DFT results

monoclinic Ga$_{4}$Au$_{7}$Ca$_{3}$ (space group No. 12)
functional: DFT-r2SCAN
optical reflectivity R at 450 nm: 61 %
optical reflectivity R at 550 nm: 61 %
optical reflectivity R at 633 nm: 65 %
optical reflectivity R at 650 nm: 66 %